Q: What does r²SCAN ΔSCF on r²SCAN+rVV10 geometries give for a C atom (in C7H9Ru; bonded to 2 H and 2 C) of the adsorbed product of the step O-H* + Ru(EtCp)(dmpd) → O-Ru(EtCp)* + Hdmpd (dmpd = 2,4-dimethylpentadienyl) on SiO2(101) (α-cristobalite, single SiOH: 4.9 nm⁻²) (at a coverage of 0.61/nm²) (remark: its lab check passed, but had no case like this; the product may have lower forms)?
A: The C 1s binding energy (referenced to the vacuum level of the adsorbate-free surface, calibrated to one measured line) is 290.64 eV.

Task: estimate the DD-PBE0 result for nitrogen incorporated in place of oxygen in the amorphous InGaZnO4 network (O site originally coordinated by Zn (1.97 Å) and three In (2.06, 2.20 and 2.21 Å)) (remark: a learned potential made the glass; not checked against measurements, and a related check on crystals missed; one site in one model).
Answer: reaction energy for filling the oxygen vacancy with ½N2 (charge state 0 → -1, Fermi level at the CBM, negative if favorable) 0.21 eV and reaction energy for filling the oxygen vacancy with ½N2 (charge state +2 → -1, Fermi level at the CBM, negative if favorable) -1.12 eV

Q: What does optB88-vdW//r²SCAN+rVV10 give for the reaction SiMe3(NHSiMe3) → SiMe3* + NHSiMe3* (SiMe3(NHSiMe3) = hexamethyldisilazane) on amorphous HfO2 with 6.7 OH/nm² (lateral cell area: 1.19 nm²) (remark: not checked against measurements; a product has no bond to the surface, and might desorb; one patch of a glass that a learned potential made)?
A: The reaction energy to the adsorbed products, relative to the separated reactants is -1.00 eV.

Q: What does RPBE//r²SCAN+rVV10 give for the etch step (*Si)GeH3 → *SiH + GeH2(g) (GeH2 leaving) on H-terminated Si(111) with one H per top-layer Si atom (lateral cell area of 1.15 nm²) (remark: r2SCAN+rVV10 missed its lab check on desorption)?
A: The net reaction energy after product desorption is 1.63 eV.

Task: estimate the r²SCAN on r²SCAN+rVV10 geometries result for a Ge atom (in Cl2Ge; bonded to 2 Cl, and to O and Ru of the surface) of reacted GeCl4 (split into Cl2Ge (on O and Ru) and 2 × Cl (on Ru)) on Ru(0001)-p(2×2)-O (θ = 1/4, hcp sites) (at a coverage of 0.99/nm²) (remark: other products may be lower).
Answer: Ge Bader charge (ground state) 1.34 e, Bader charge of Ge with the core hole (hole charge included) 1.32 e and screening electrons gained by the adsorbate with the core hole (Bader count, which overstates charge transfer) 0.91

Q: What does r²SCAN ΔSCF give for the C–O complex (C_Al–O_i) in corundum (Al2O3) (charge -3, atom: O with 1 C at 1.25 Å and 2 Al at 1.93 to 2.02 Å, part of the defect) (remark: such values missed their lab check)?
A: The O 1s core-level shift (CLS) referenced to the ideal bulk crystal is -0.62 eV, the initial-state O 1s binding-energy shift with respect to the pristine crystal is -0.71 eV and the core-hole screening component of the oxygen 1s XPS chemical shift vs. the defect-free crystal is 0.09 eV.

Q: What does transition-state theory on HSE06-D3(BJ)//r²SCAN+rVV10 give for the reaction Si2Cl6 → SiCl3* + SiCl3* (dissociative adsorption; SiCl3 = trichlorosilyl) on bare β-Si3N4(0001) (1.50 nm² cell) (remark: r2SCAN+rVV10 missed its lab check on barriers)?
A: The log10 k for the surface reaction of the adsorbed reactant (k in s⁻¹, 100 °C) is -13.1, the log10 k for the surface reaction of the adsorbed reactant (k in s⁻¹, 200 °C) is -7.5, the log10 k for the surface reaction of the adsorbed reactant (k in s⁻¹, 300 °C) is -3.9 and the log10 k for the surface reaction of the adsorbed reactant (k in s⁻¹, 400 °C) is -1.3.

Task: estimate the r²SCAN ΔSCF on r²SCAN+rVV10 geometries result for a surface Ir atom (bonded to 9 Ir, and to Mo of the adsorbate; 0.2 Å above the adsorbate-free surface's top heavy atom) beside intact adsorbed MoF6 on clean (111) surface of iridium (at a coverage of 0.98/nm²) (remark: its lab check passed, but had no case like this; partly dissociated, with a bond stretched by over 18%).
Answer: Ir 4f7/2 core-electron binding energy (CEBE) from EF on a scale anchored to one measured line 60.67 eV, Ir 4f7/2 BE shift from the substrate signal -0.13 eV, initial-state term of ΔEB(Ir 4f7/2) relative to the substrate line -0.45 eV and final-state contribution to the Ir 4f7/2 core-level shift relative to the substrate peak 0.32 eV

Q: What does r²SCAN+rVV10 give for a surface Mo atom (bonded to O and 10 Mo, and to C of the adsorbate; 1.0 Å below the adsorbate-free surface's top heavy atom) beside reacted AlEt3 (split into C4H10Al (on O) and C2H5 (on Mo)) on O(2×1)/Mo(110) with threefold-hollow adsorption at θ_O = 0.5 (at a coverage of 0.89/nm²) (remark: other products may be lower)?
A: The bonded Mo–O distance is 2.07 angstrom, the shortest Mo–Mo bond is 2.56 angstrom, the Mo-Mo bond length (max) is 3.25 angstrom and the Mo–C bond length to the adsorbate is 2.28 angstrom.